First-principles data

Ge₃SiO₈ in C2/m by PBEsol → density 5.696 g/cm³, mean distance to the nearest neighbour 1.833 Å, lattice constant a 8.738 Å, lattice constant b 5.691 Å, lattice constant c 4.385 Å, β of the conventional cell 90.13 °
AgTlSe₂ in P3m1 by PBEsol → density 6.850 g/cm³, mean distance to the nearest neighbour 2.604 Å, lattice constant a 4.342 Å, lattice constant c 6.980 Å, mean distance from the Tl site to its 4 nearest neighbours 2.733 Å
SmY in P6₃/mmc by PBEsol (remark: not the ground state) → density 6.173 g/cm³, mean distance to the nearest neighbour 3.568 Å, lattice constant a 3.573 Å, lattice constant c 11.65 Å, mean distance from the Y site to its 12 nearest neighbours 3.570 Å
mercury(I) bromide (HgBr) in I4₁/amd by PBE+D3(BJ) (remark: doubtful) → density 7.714 g/cm³, mean distance to the nearest neighbour 2.823 Å, lattice constant a 7.031 Å, mean distance from the Hg site to its 2 nearest neighbours 2.881 Å [measured: HgBr (I4/mmm): density = 7.51 g/cm³]
SrCaNb₂O₆ in I4̄2m by PBEsol → density 5.417 g/cm³, mean distance to the nearest neighbour 2.123 Å, lattice constant a 5.580 Å, lattice constant c 8.062 Å, mean distance from the Nb site to its 6 nearest neighbours 2.015 Å
PtNi in P4/nmm by PBE → density 15.75 g/cm³, mean distance to the nearest neighbour 2.544 Å, lattice constant a 2.726 Å, lattice constant c 7.200 Å, mean distance from the Pt site to its 12 nearest neighbours 2.735 Å
SnS2O6 in Pa-3 by PBE → density 3.479 g/cm³, mean distance to the nearest neighbour 1.624 Å, lattice constant a 8.104 Å, mean distance from the S site to its 3 nearest neighbours 1.567 Å
TiGa₂AlP₄ in Pm by PBE → density 3.287 g/cm³, mean distance to the nearest neighbour 2.394 Å, lattice constant a 6.437 Å, lattice constant b 3.875 Å, lattice constant c 6.848 Å, β of the conventional cell 90.11 °
In₂NP in P4̄m2 by PBEsol → density 5.694 g/cm³, mean distance to the nearest neighbour 2.294 Å, lattice constant a 3.845 Å, lattice constant c 5.416 Å, mean distance from the P site to its 4 nearest neighbours 2.488 Å
CuAuBr2 in P3m1 by PBE+D3(BJ) → density 7.608 g/cm³, mean distance to the nearest neighbour 2.625 Å, lattice constant a 3.848 Å, lattice constant c 14.31 Å, mean distance from the Cu site to its 7 nearest neighbours 2.540 Å
RuNiCo₃ in I4mm by PBE → density 9.537 g/cm³, mean distance to the nearest neighbour 2.454 Å, lattice constant a 2.947 Å, lattice constant c 13.49 Å, mean distance from the Co site to its first shell of neighbours 2.612 Å
ZrNiSi4 in R-3m by PBE → density 4.576 g/cm³, mean distance to the nearest neighbour 2.400 Å, lattice constant a 3.706 Å, lattice constant c 24.00 Å, mean distance from the Zr site to its 8 nearest neighbours 2.785 Å
Y₂Sc₃Al₂N₇ in Imm2 by PBE → density 4.708 g/cm³, mean distance to the nearest neighbour 2.181 Å, lattice constant a 3.167 Å, lattice constant b 4.656 Å, lattice constant c 22.23 Å, mean distance from the Al site to its 6 nearest neighbours 2.197 Å
Ca₅Bi₃ in P6₃/mcm by PBEsol → density 5.452 g/cm³, mean distance to the nearest neighbour 3.179 Å, lattice constant a 9.144 Å, lattice constant c 6.959 Å, mean distance from the Ca site to its first shell of neighbours 3.490 Å
Ca2TiMnO6 in P4/mmm by PBEsol (remark: not the ground state) → density 4.277 g/cm³, mean distance to the nearest neighbour 2.024 Å, lattice constant a 3.793 Å, lattice constant c 7.529 Å, mean distance from the Ca site to its 12 nearest neighbours 2.676 Å
Ba₂SnPbO₆ in P4/mmm by PBEsol → density 7.731 g/cm³, mean distance to the nearest neighbour 2.253 Å, lattice constant a 4.212 Å, lattice constant c 8.433 Å, mean distance from the Sn site to its 6 nearest neighbours 2.083 Å
TiTaNb₂Rh₄ in Amm2 by PBEsol → density 11.29 g/cm³, mean distance to the nearest neighbour 2.634 Å, lattice constant a 4.233 Å, lattice constant b 7.068 Å, lattice constant c 8.125 Å, mean distance from the Rh site to its first shell of neighbours 2.875 Å
willemite-II silicon nitride, uniaxial [001] strain of +2% by PBE → density 3.391 g/cm³, mean distance to the nearest neighbour 1.757 Å, shortest distance from N to its first shell of neighbours 1.756 Å, longest distance from N to its first shell of neighbours 1.761 Å, mean transverse strain -0.684 % [measured: unstrained Si3N4 (phase not stated): density = 3.1 g/cm³ (bulk)]
SnOS in P2₁3 by PBEsol → density 5.892 g/cm³, mean distance to the nearest neighbour 2.296 Å, lattice constant a 5.729 Å, mean distance from the Sn site to its 3 nearest neighbours 2.116 Å [measured: SnOS (phase not stated): density = 5.31 g/cm³ (experimental, not X-ray)]
In₃PAs₂ in I4̄m2 by PBEsol → density 5.329 g/cm³, mean distance to the nearest neighbour 2.598 Å, lattice constant a 4.262 Å, lattice constant c 18.02 Å, mean distance from the In site to its 4 nearest neighbours 2.607 Å
Sr₂HfSnO₆ in P4/mmm by LDA → density 7.125 g/cm³, mean distance to the nearest neighbour 2.184 Å, lattice constant a 4.056 Å, lattice constant c 8.054 Å, mean distance from the Sn site to its 4 nearest neighbours 2.016 Å
lanthanum aluminum oxide (LaAlO₃) in R3m by r²SCAN → density 5.247 g/cm³, mean distance to the nearest neighbour 1.963 Å, lattice constant a 3.667 Å, lattice constant c 17.44 Å, mean distance from the La site to its 6 nearest neighbours 2.398 Å [measured: LaAlO3 (pseudocubic perovskite, R-3c): density = 6.51 g/cm³ (single crystal, 298 K)]
Sr₂PbZrO₆ in Fm3̄m by r²SCAN → density 6.439 g/cm³, mean distance to the nearest neighbour 2.248 Å, lattice constant a 8.376 Å, mean distance from the Zr site to its 6 nearest neighbours 2.062 Å
scandium trifluoride (ScF₃) in P3̄m1 by PBEsol → density 3.553 g/cm³ [measured: ScF3 (Pm-3m): density = 2.5 g/cm³]
SnPtSe₄ in P2/m by r²SCAN+D3(BJ) → density 7.369 g/cm³, mean distance to the nearest neighbour 2.552 Å, lattice constant a 5.759 Å, lattice constant b 3.781 Å, lattice constant c 6.518 Å, β of the conventional cell 91.20 °
Sr in Im-3m, +0.8% biaxial strain in the (001) plane by PBEsol → density 2.834 g/cm³, mean distance to the nearest neighbour 4.056 Å, shortest distance from Sr to its first shell of neighbours 4.056 Å, longest distance from Sr to its first shell of neighbours 4.056 Å, strain normal to the (001) plane -1.227 % [measured: unstrained Sr (γ, bcc, Im-3m): density = 2.52 g/cm³ (high-temperature phase, actual measurement temperature unclear)]
TiZrVSi₆ in P2 by r²SCAN → density 4.591 g/cm³, mean distance to the nearest neighbour 2.542 Å, lattice constant a 4.736 Å, lattice constant b 6.584 Å, lattice constant c 4.767 Å, β of the conventional cell 119.3 °
Ga₂ScAlO₆ in R3 by PBEsol → density 5.181 g/cm³, mean distance to the nearest neighbour 1.922 Å, lattice constant a 5.021 Å, lattice constant c 13.54 Å, mean distance from the Sc site to its 6 nearest neighbours 2.113 Å
RuNiAl₄ in R3̄m by PBEsol → density 4.700 g/cm³, mean distance to the nearest neighbour 2.465 Å, lattice constant a 4.037 Å, lattice constant c 20.11 Å, mean distance from the Al site to its 10 nearest neighbours 2.717 Å
CSi5 in P-3m1 by PBEsol → density 2.553 g/cm³, mean distance to the nearest neighbour 2.125 Å, lattice constant a 3.556 Å, lattice constant c 18.10 Å, mean distance from the C site to its 4 nearest neighbours 2.072 Å
Zn₅Ge in R32 by PBE → density 6.455 g/cm³, mean distance to the nearest neighbour 2.628 Å, lattice constant a 4.505 Å, lattice constant c 17.55 Å, mean distance from the Ge site to its 6 nearest neighbours 2.674 Å
HfSnO4 in Cm by PBEsol → density 7.009 g/cm³, mean distance to the nearest neighbour 1.988 Å, lattice constant a 13.01 Å, lattice constant b 3.966 Å, lattice constant c 6.931 Å, β of the conventional cell 106.8 °